Calculated properties

At the DD-PBE0 on HSE06 geometries level, a scandium-on-hafnium substitution next to a tantalum-on-hafnium substitution (Sc_Hf–Ta_Hf) in m-hafnium dioxide (charge -1, spin 1/2, about C1 symmetry, nucleus: O with 1 Hf at 2.01 Å, 1 Ta at 2.02 Å and 1 Sc at 2.15 Å, 2.02 Å from the atom with the most spin) shows a ¹⁷O Fermi contact term of 4.51 MHz, an anisotropic ¹⁷O hyperfine coupling constant b (A∥ = a + 2b) of -3.72 MHz, a C_Q(¹⁷O) of -1.59 MHz and an atomic spin population (Voronoi partitioning) of 0.039 electrons.